Crystal	System	Method	Remark	Core-level C 1s binding-energy shift (relative to C bonded to 2 H, N and C in gaseous Hf(NEt2)4) [eV]
amorphous SiO2 with 4.1 OH per nm²	C atom (in C16H41HfN4; bonded to 2 H, N and C; C-N 1.49 Å, C-C 1.51 Å; one of 3 alike) of reacted Hf(NEt2)4 (turned into C16H41HfN4 (with H from the slab, on O)), coverage 0.34 per nm²	HSE06 ΔSCF on r²SCAN+rVV10 geometries	not checked against measurements; one small patch, and a learned potential made the glass; the surface is metastable, as it has a lower form; other products may be lower	0.88